With N12, we obtain for the (100) surface of AgCuAl2Te4 (I-42m) (12.1 Å film) a computed energy band gap of 0.67 eV.
With hybrid DFT (HSE06), we obtain for the (010) surface of Mg4La2PtPd (Amm2) (4.3 Å film) (remark: doubtful: it includes the strain energy of another functional's geometry) a surface energy per unit area of 0.87 J/m².